α-Ga2O3 (R-3c) with Ti on 3.12% of the Ga sites (1.3×10²¹ cm⁻³), periodic array of neutral dopants, at the undoped r2SCAN lattice, site symmetry 1, no spin-orbit coupling / LAK on r2SCAN geometries (remark: not checked against measurements; another form is close in energy, and other methods may prefer it) / doped-to-undoped conduction band velocity ratio at the filling level for one electron per dopant, corrected for supercell band folding: 0.96 / retained spectral weight (unfolded conduction band, at the level for 1 electron/dopant): 90 % / Ti contribution to the conduction band at the energy reached by filling it with one electron per dopant: 4.5 % / replaced-atom character of the undoped conduction band at the energy corresponding to a filling of one electron per dopant: 1.7 %
α-Ga2O3 (R-3c) with Hf at 3.12% of the Ga positions and a dopant density of 1.3 × 10²¹ /cm³, neutral dopants in a periodic supercell, undoped r2SCAN lattice parameters, without SOC / HSE06 on r2SCAN geometries (remark: not checked against measurements) / Fermi-surface band velocity as a fraction of the undoped band's, corrected for folding by the dopant superlattice: 1 / spectral weight retained by the unfolded band at E_F: 97 % / projection of the band onto Hf atoms at the Fermi surface: 0.9 % / replaced-atom character of the undoped band at the Fermi surface: 1.6 %
wurtzite CdS (P6₃mc) containing 1.2×10²¹ cm⁻³ of Al on the Cd site (6.25% substitution), periodic impurity array (q = 0), undoped r2SCAN+rVV10 latt. params., w/o SOC / DFT-r2SCAN (remark: not checked against measurements) / Fermi-surface band velocity as a fraction of the undoped band's, corrected for folding by the dopant superlattice: 0.98 / spectral weight retained by the unfolded band at E_F: 93 % / projection of the band onto Al atoms at the Fermi surface: 2.8 % / replaced-atom character of the undoped band at the Fermi surface: 2.9 %
AlP (F-43m) with Zn on 3.12% of the Al sites (7.6×10²⁰ cm⁻³), periodic array of neutral dopants, at the undoped r2SCAN lattice, no spin-orbit coupling / LAK on r2SCAN geometries (remark: not checked against measurements) / Fermi-surface band velocity as a fraction of the undoped band's, corrected for folding by the dopant superlattice: 0.97 / spectral weight retained by the unfolded band at E_F: 77 % / projection of the band onto Zn atoms at the Fermi surface: 5.8 % / replaced-atom character of the undoped band at the Fermi surface: 0.5 %
Ge-doped InSb (F-43m, 4.5×10²⁰ cm⁻³, 3.12% of Sb sites substituted), periodic impurity array (q = 0), undoped r2SCAN+rVV10 latt. params., w/o SOC / TASK on r2SCAN geometries (remark: not checked against measurements) / Fermi-surface band velocity as a fraction of the undoped band's, corrected for folding by the dopant superlattice: 1 / spectral weight retained by the unfolded band at E_F: 98 % / projection of the band onto Ge atoms at the Fermi surface: 2.9 % / replaced-atom character of the undoped band at the Fermi surface: 2.5 %
3C-SiC crystal (F-43m) with 3.0×10²¹ selenium atoms per cubic centimeter incorporated on 6.25% of its carbon sites, neutral dopants in a periodic supercell, undoped r2SCAN lattice parameters, without SOC / HSE06 on r2SCAN geometries (remark: not checked against measurements) / Fermi-surface band velocity as a fraction of the undoped band's, corrected for folding by the dopant superlattice: 1.06 / spectral weight retained by the unfolded band at E_F: 75 % / projection of the band onto Se atoms at the Fermi surface: 5.1 % / replaced-atom character of the undoped band at the Fermi surface: 1.4 %
Sn-doped AlP (F-43m, 3.8×10²⁰ cm⁻³, 1.56% of Al sites substituted), neutral dopants in a periodic supercell, undoped r2SCAN lattice parameters, without SOC / TASK on r2SCAN geometries (remark: not checked against measurements) / Fermi-surface band velocity as a fraction of the undoped band's, corrected for folding by the dopant superlattice: 0.94 / spectral weight retained by the unfolded band at E_F: 90 % / projection of the band onto Sn atoms at the Fermi surface: 7.9 % / replaced-atom character of the undoped band at the Fermi surface: 0.8 %
Zn2SnO4 (P4122) with Ti at 3.1×10²¹ cm⁻³ on 25% of Sn sites, neutral dopants in a periodic supercell, undoped r2SCAN lattice parameters, without SOC / DFT-r2SCAN (remark: not checked against measurements) / doped-to-undoped conduction band velocity ratio at the filling level for one electron per dopant, corrected for supercell band folding: 0.91 / retained spectral weight (unfolded conduction band, at the level for 1 electron/dopant): 80 % / Ti contribution to the conduction band at the energy reached by filling it with one electron per dopant: 9.2 % / replaced-atom character of the undoped conduction band at the energy corresponding to a filling of one electron per dopant: 5.5 %
V-substituted 2H-WS2 (P63/mmc, 3.12% of W replaced, N_V = 5.7×10²⁰ cm⁻³), bulk layered compound, periodic impurities in the neutral charge state, lattice vectors from r2SCAN+rVV10 before doping, SOC off / r2SCAN on r2SCAN+rVV10 geometries (remark: not checked against measurements) / Fermi-surface band velocity as a fraction of the undoped band's, corrected for folding by the dopant superlattice: 0.97 / spectral weight retained by the unfolded band at E_F: 83 % / projection of the band onto V atoms at the Fermi surface: 11 % / replaced-atom character of the undoped band at the Fermi surface: 2.1 %
F-substituted anatase TiO2 (I41/amd) ([F] = 1.8×10²¹ cm⁻³, 3.12% of O sites), neutral dopants in a periodic supercell, undoped r2SCAN lattice parameters, without SOC / HSE06 on r2SCAN geometries (remark: not checked against measurements) / Fermi-surface band velocity as a fraction of the undoped band's, corrected for folding by the dopant superlattice: 1.03 / spectral weight retained by the unfolded band at E_F: 97 % / projection of the band onto F atoms at the Fermi surface: 0.1 % / replaced-atom character of the undoped band at the Fermi surface: 0.1 %
GaN (space group P63mc) doped with 2.7×10²¹ cm⁻³ As (6.25% of the N sublattice), neutral dopants in a periodic supercell, undoped r2SCAN lattice parameters, without SOC / LAK on r2SCAN geometries (remark: not checked against measurements) / doped-to-undoped conduction band velocity ratio at the filling level for one electron per dopant, corrected for supercell band folding: 0.99 / retained spectral weight (unfolded conduction band, at the level for 1 electron/dopant): 73 % / As contribution to the conduction band at the energy reached by filling it with one electron per dopant: 0.6 % / replaced-atom character of the undoped conduction band at the energy corresponding to a filling of one electron per dopant: 4.0 %
cubic SrTiO3 (Pm-3m) with Ta at 3.7% of the Ti positions and a dopant density of 6.2 × 10²⁰ /cm³, neutral dopants in a periodic supercell, undoped r2SCAN lattice parameters, without SOC / LAK on r2SCAN geometries (remark: not checked against measurements; forms that distort the whole host were lower) / Fermi-surface band velocity as a fraction of the undoped band's, corrected for folding by the dopant superlattice: 1.01 / spectral weight retained by the unfolded band at E_F: 99 % / projection of the band onto Ta atoms at the Fermi surface: 1.8 % / replaced-atom character of the undoped band at the Fermi surface: 3.6 %